hexagonal InTlThF$_{6}$ (P$\bar{6}$), +3% biaxial strain in the (0001) plane; DFT (PBEsol); ⟨ε$_{∞}$⟩: 3.446; direction-averaged n(0): 1.856
tetragonal dipotassium polonide (K$_{2}$Po) (I4/mmm); r2SCAN+D3(BJ)-ATM; ⟨ε$_{∞}$⟩: 3.588; direction-averaged n(0): 1.894; birefringence (n$_{e}$ − n$_{o}$): 0.000